Simulation summary

r2SCAN+rVV10 run on H/Si(100)-(2×1) at 1 ML coverage (one H on each dimerized Si), band of the scissor of CH2 bonded to C and N (mixed with the antisymmetric deformation of CH3 bonded to C; one mode per cell) at the reacting site after the step Si-H* + Hf(NEtMe)4 → Si-NEtMe* + HfH(NEtMe)3, lateral cell size 1.2 nm² (remark: the product may have lower forms) finished: contribution of the assigned motion to the band = 65 %
PBEsol on r2SCAN+rVV10 geometries run on slab model of the tetragonal Hf0.5Zr0.5O2 (110) surface (P42/nmc, free-standing, 6 cation layers), Miller indices referred to a 3.6 × 3.6 × 5.2 Å cell, alternating Hf and Zr planes, under -3% biaxial strain, clean surfaces (remark: not checked against measurements; it may have no barrier to the lower form; only metastable) finished: γ_surf (mean of both faces, relative to the equally strained crystal) = 1.66 J/m2, excess energy over the strain-free bulk monoclinic polymorph (P21/c) = 609.6 meV per cation, absolute difference in E_vac between the top and bottom surfaces = 0.00 eV
scalar-relativistic r2SCAN run on an isolated pair of neutral Ar and Sc atoms, lowest electronic state found, spin-unrestricted finished: number of excess majority-spin electrons at a distance of 1.2 Å = 1, number of excess majority-spin electrons at a distance of 1.3 Å = 1, number of excess majority-spin electrons at a distance of 1.4 Å = 1, number of excess majority-spin electrons at a distance of 1.5 Å = 1, number of excess majority-spin electrons at a distance of 1.6 Å = 1, number of excess majority-spin electrons at a distance of 1.8 Å = 1
r2SCAN+rVV10 run on (001)-oriented polar orthorhombic Hf0.5Zr0.5O2 (space group Pca2_1) between short-circuited (110)-oriented rhodium electrodes, 8 cation planes thick, ordered alloy, fcc Rh strained to fit the film, abrupt single-domain model, polarization counted from cubic fluorite, polarized from bottom to top, with one O moved from the film's outermost layer into the electrode at the top interface, one per 79 Å², neutral cell, planes counted from the interface that the polarization points away from (remark: not checked against measurements) finished: local density of states at the Fermi energy in cation plane 7 = 0.0056 per eV per cation, local density of states at the Fermi energy in cation plane 8 = 0.092 per eV per cation